crystal & symmetry & system & functional & remark & ω$_{max}$(Γ) [cm⁻¹] \\
\hline
CaTiO3 & R3m & on the lattice of SrTiO3 & PBE & without LO-TO splitting & 590 \\